Computed values

Compound  System  Functional  Remark  Zn 1s BE shift (initial state only) vs. mean Zn BE of the defect-free film [eV]  Zn 1s binding energy shift in the initial-state approximation, relative to the same atom without the defect [eV]
amorphous indium-zinc oxide (1:5 In:Zn)  Zn atom (neighbours O at 1.95, 1.95, 1.98 and 2.17 Å; nearest metal Zn at 2.86 Å; 2.96 Å from the defect) at interstitial H (charge +1; as a hydroxyl; nearest metals Zn at 2.4 Å, Zn at 2.5 Å, Zn at 2.5 Å, Zn at 2.6 Å and In at 2.7 Å)  r2SCAN  not checked against measurements; a learned potential made the glass; without the cell's charged background, about 0.2 eV higher per unit of positive charge; with the core hole its sign may differ  -0.09  -0.37
amorphous gallium-zinc oxide (2:1 Ga:Zn)  Zn atom (bonded to 4 O; to 5 O without the defect; 2.46 Å from the defect) at an O vacancy holding two H (charge 0; as two H on metals; the missing O was bonded to 2 Ga and 2 Zn; nearest metals Ga at 2.2 Å, Ga at 2.4 Å, Zn at 2.5 Å, Zn at 2.6 Å and Ga at 3.6 Å)  r2SCAN  not checked against measurements; a learned potential made the glass; with the core hole its sign may differ  0.53  0.41